DFT results

formula, space group, method, theoretical spin-orbit-corrected direct band-gap energy [eV]
Cs3K3Te4Se2, P-62m, r2SCAN+rVV10, 0.98
Hg2Se2Br, P-1, r2SCAN+rVV10, 1.31
BiSc2SbO8, "Cmmm, #65", r²SCAN, 1.14
TlBa2O3Br, "P4/nmm, #129", r²SCAN, 1.40
Hf3O3N2, "Cm, #8", r²SCAN, 3.91
rubidium cerium actinium oxide (Rb2CeAc2O6), "C2/m, #12", r²SCAN, 2.32
PbUO4, Pbcm, r²SCAN, 1.42
silver gallium telluride (AgGaTe3), "C2/c, #15", r2SCAN+rVV10, 0.30
sodium lead lanthanum iodide (NaPb2LaI8), "P2/m, #10", r2SCAN+rVV10, 2.30
CaBeSbH, "P3m1, #156", r²SCAN, 1.87
rubidium lithium gallium iodide (RbLiGaI3), "P21/m, #11", r2SCAN+rVV10, 3.18
Ba2PbB6O12, "R-3, #148", r²SCAN, 4.33
TlBiTeSe, R3m, r2SCAN+rVV10, 0.15
KTP-type thallium titanyl phosphate, -, r²SCAN, 3.03
SrPd(IO3)4, P1, r²SCAN, 2.31
thallium silver mercury sulfide (TlAgHgS2), "C2/m, #12", r2SCAN+rVV10, 0.72
sodium barium tantalum oxide (Na2BaTa2O7), "I4/mmm, #139", r²SCAN, 2.84
thallium calcium bromide (Tl2CaBr8), "C2/m, #12", r2SCAN+rVV10, 1.49
YAc(AsO4)2, "I-4, #82", r²SCAN, 4.63
LuAgOTe, "P4/nmm, #129", r²SCAN, 1.36
BaAg2SnSe2S2, "C2, #5", r2SCAN+rVV10, 0.91
Li2AgBiF6, R3, r²SCAN, 3.46
RbNa3WO5, C2/m, r²SCAN, 4.17
TlCu2AsCl6, "R-3, #148", r2SCAN+rVV10, 1.82